formula & case & functional & ³⁵Cl quadrupole coupling constant [MHz] & spin density integrated over the atom's Voronoi cell [electrons] \\
\hline
monoclinic ZrO2 & C_O–Cl_O pair, charge -2, spin 1/2, on the O site with 4 Zr at a mean 2.21 Å and the O site with 3 Zr at a mean 2.09 Å, about C1 symmetry, nucleus: Cl with 3 Zr at 2.41 to 2.64 Å, 2 O at 2.63 to 2.69 Å and 1 C at 2.72 Å, part of the defect, 2.41 Å from the atom with the most spin & r2SCAN on HSE06 geometries & 11.2 & 0.015 \\